Q: What does r²SCAN molecular dynamics give for the recoil ejection of F from the surface of aluminum (111) (clean starting surface, added fluorine coverage 29.0 nm⁻²) (F recoil perpendicular to and away from the surface, outermost site, 2 F–Al surface bonds, cell area 0.83 nm², 0 K) (remark: this method missed its lab check on differences between elements' cohesive energies; the fragment may still share charge with the slab where its flight was stopped; from the kinematics of one elastic head-on hit from behind, so not a sputtering threshold)?
A: The He ion energy at which the maximum energy transfer equals the threshold recoil energy is 17.9 eV, the Ne ion energy at which the maximum energy transfer equals the threshold recoil energy is 10.3 eV, the Ar ion energy at which the maximum energy transfer equals the threshold recoil energy is 11.8 eV, the Kr ion energy at which the maximum energy transfer equals the threshold recoil energy is 17.1 eV, the Xe ion energy at which the maximum energy transfer equals the threshold recoil energy is 23.4 eV and the incident e⁻ energy at the onset of ejection by direct momentum transfer is 82.7 keV.